Calculated properties

We ran PBEsol on r2SCAN+rVV10 geometries on (In, F) co-substituted perovskite BaTiO3 (1 In on Ti sites and 1 F on O sites per 8 formula units) (lowest arrangement found, stress-free, space group P1, pseudocubic axes a ≤ b ≤ c) (remark: not checked against measurements) and found that its mean Born dynamical charge of barium in the a direction is 2.78 e, its average Born dynamical charge of Ba along b is 2.78 e, its ⟨Z*_cc⟩ of Ba is 2.84 e, its mean Born dynamical charge of titanium in the a direction is 6.04 e, its average Born dynamical charge of Ti along b is 5.80 e and its ⟨Z*_cc⟩ of Ti is 5.52 e.
We ran CCSD(T)//ωB97X-D3(BJ) on the gas-phase ion-pair formation e⁻ + SiF(OMe)3 → SiF(OMe)2⁺ + OCH3⁻ + e⁻ (remark: not checked against measurements) and found that its thermochemical reaction threshold ΔE(0 K) is 10.73 eV.
We ran PBE0-D3(BJ)//ωB97X-D3(BJ) on the gas-phase oxidative addition Rh(EtCp) + H2O → RhH(EtCp)(OH) (remark: the same calculation in ωB97M-V missed its lab check on activation energies) and found that its enthalpy of activation at 298 K (singlet pathway, from separated reactants) is 20.7 kJ/mol.
We ran r²SCAN on an O atom (neighbours Zn at 1.94 Å (which has 4 O), Ga at 1.98 Å (5 O), Zn at 2.08 Å (4 O), Ga at 2.15 Å (5 O); 2.52 Å from the defect) at an O vacancy (charge +2; the missing O was bonded to 1 In and 2 Zn; nearest metals Zn at 2.0 Å, In at 2.0 Å, Zn at 2.1 Å, Ga at 3.5 Å and In at 3.7 Å) in In-Ga-Zn oxide (amorphous, 1:2:1 metal atomic ratio) (remark: such values missed their lab check; a learned potential made the glass; includes a lasting rearrangement of the glass) and found that its nuclear quadrupole coupling constant C_Q of ¹⁷O is 5.03 MHz and its EFG tensor asymmetry is 0.21.
When a Ga atom (bonded to 5 O; 3.53 Å from the defect) at an O vacancy holding two H (charge +2; as one H on metal and a hydroxyl; the missing O was bonded to 3 Ga; nearest metals Ga at 1.8 Å, Ga at 2.0 Å, Ga at 2.2 Å, Ga at 3.1 Å and Zn at 3.6 Å) in Ga-Zn-O in the amorphous phase (Ga:Zn at. ratio 5:1) is calculated with r²SCAN (remark: not checked against measurements; a learned potential made the glass; without the cell's charged background, about 0.2 eV higher per unit of positive charge; with the core hole its sign may differ), the initial-state contribution to the Ga 1s binding energy shift from the average over Ga atoms in the defect-free film is -0.11 eV and the initial-state Ga 1s core-level shift (CLS) from the same atom's binding energy in the pristine structure is 0.12 eV.
When the reaction CH3* + H* → CH4(g) (recombinative desorption) at facing atoms of two dimer rows (Ge-CH3 and Ge-H) on otherwise H-covered Ge(001) with a (2×1) reconstruction (2.56 nm² cell) is calculated with HSE06-D3(BJ)//r2SCAN+rVV10 with a ωB97M-V cluster correction (remark: r2SCAN+rVV10 missed its lab check on barriers), the E_a is 2.95 eV.
We ran B3LYP-D4/C-PCM on the intermediate (INT) along the aqueous-phase pathway for Si–O bond breaking by the OH⁻ anion in the Si(OH)2F-OSiH3 cluster model of SiO2 (4 further explicit waters, etchant at 1 mol/L, associative path; at this point: adduct) and found that its internuclear distance of the scissile Si–O bond to the leaving group is 1.756 Å.
We ran ωB97M-V/C-PCM//B3LYP-D4 on the aqueous-phase reaction between H2O and Ge(OH)(GeH3)2(OGeH3) forming GeH3(OH) and Ge(OH)2(GeH3)2 (undissociated molecules at 1 mol/L in pure water, no explicit solvent) (remark: checked against only a few measurements) and found that its ΔG_rxn at 25 °C is -2.3 kJ/mol.
When a regular Si atom (as a self-trapping site) near the interface of amorphous HfO2 on amorphous SiO2 (2.2 Å into the amorphous SiO2 from interface 1, at a site bonded to 4 O) is calculated with HSE06 (remark: one site in one model; this method missed its lab check), the effective electron correlation energy, U_eff, of the defect in charge state -1 is -0.47 eV.
When an O atom (in C3H8AlO2; bonded to C and Al, and to Hf of the surface) of the adsorbed product of the step O-AlMe(OiPr)* + H2O → O-Al(OH)(OiPr)* + CH4 (earlier: AlMe2(OiPr) monomer binds at O-H and loses Me as CH4) on hydroxylated monoclinic HfO2(-111), with 2.3 terminal OH and 2.3 bridging OH per nm² (coverage 0.76 per nm²) is calculated with HSE06 ΔSCF on r2SCAN+rVV10 geometries (remark: not checked against measurements; the product may have lower forms), the O 1s core-level shift with respect to O bound to C and Al in gaseous dimethylaluminum isopropoxide is 0.01 eV.
When a C atom (in C7H11HfN; bonded to H, 2 C and Hf; one of 5 alike) of the adsorbed product of the step O-H* + O-Hf(C5H5)(NMe2)2* → (O)2Hf(C5H5)(NMe2)* + HNMe2 (earlier: HfCp(NMe2)3 binds at O-H and loses NMe2 as HNMe2) on OH-terminated m-ZrO2(001) (7.5 bridging OH nm⁻²) (coverage 0.93 per nm²) is calculated with r2SCAN on r2SCAN+rVV10 geometries (remark: the product may have lower forms), the Bader effective charge of carbon in the ground state is -0.16 e, the Bader charge on C in the core-hole state, including the charge of the hole is -1.25 e, the Bader electrons gained by the adsorbate upon core-hole creation (overestimates the charge transfer) is 0.21 and the initial-state C 1s CLS range over like atoms (max − min) is 0.12 eV.
When an O atom (bonded to 2 Ga and 1 Zn; 2.88 Å from the defect) at an O vacancy holding one H (charge +1; as H on metal; the missing O was bonded to 2 Ga and 1 Zn; nearest metals Ga at 1.5 Å, Ga at 2.1 Å, Zn at 2.3 Å, Ga at 3.3 Å and Ga at 3.4 Å) in amorphous Ga-Zn oxide (Ga:Zn = 1:1) is calculated with r²SCAN (remark: such values missed their lab check; a learned potential made the glass), the nuclear quadrupole coupling constant C_Q of ¹⁷O is 5.57 MHz and the EFG tensor asymmetry is 0.24.
We ran PBE0-D3(BJ)/SMD//B3LYP-D4 on the wet step in which water, helped by H3PO4, hydrolyses the Si-O bond of SiH(CH3)2-OSiH3 (silylated oxide or low-k film cluster model) in aqueous solution (3 further explicit waters, etchant at 1 mol/L, associative path) (remark: this method missed its lab check) and found that its overall free-energy barrier ΔG‡ (25 °C, largest climb from the reactants or any earlier minimum) is 93.8 kJ/mol and its log10(k_Eyring/s⁻¹) per bond at 25 °C with 1 mol/L etchant is -3.6.
We ran RPBE ΔSCF on r2SCAN+rVV10 geometries on an N atom (bonded to H and 2 C, and to Ru of the surface; donating an H bond to O) of intact adsorbed HNEt2 on Ru(0001), with a quarter layer of O in hcp hollows (2×2) (coverage 0.99 per nm²) (remark: its lab check passed, but had no case like this) and found that its N 1s BE (vs. E_F, one-point calibration to experiment) is 399.32 eV.
We ran r²SCAN on an O atom (bonded to 2 Ga and 1 Zn; 3.67 Å from the defect) at interstitial H (charge -1; as a hydroxyl; nearest metals Ga at 2.4 Å, Ga at 2.5 Å, Ga at 2.6 Å, Ga at 2.8 Å and Zn at 3.0 Å) in Ga-Zn-O in the amorphous phase (Ga:Zn at. ratio 2:1) (remark: such values missed their lab check; a learned potential made the glass; metals trap two of the electrons; includes a lasting rearrangement of the glass) and found that its nuclear quadrupole coupling constant C_Q of ¹⁷O is 6.40 MHz and its EFG tensor asymmetry is 0.43.
When the reaction Nb-O + HF → Nb-F + H-O of one molecule with one Nb-O bond in Nb2O5 (amorphous) (at one 1.9 Å bond picked as typical, with the attacked Nb bonded to 6 O, and the leaving O to 3 Nb at angles of 106° and 131° to the bond, at the transition state) is calculated with r2SCAN+rVV10 (remark: a learned potential made the glass; the attacked bond doesn't fully break), the imaginary frequency ν‡ with the rest of the glass network frozen is 282 cm-1, the Nb–O distance (attacked atom to leaving atom) is 2.08 Å, the Nb–F_mol distance at the attacked Nb is 2.29 Å, the d(F_molecule–H_transferred) is 1.18 Å and the d(O_leaving–H_transferred) is 1.18 Å.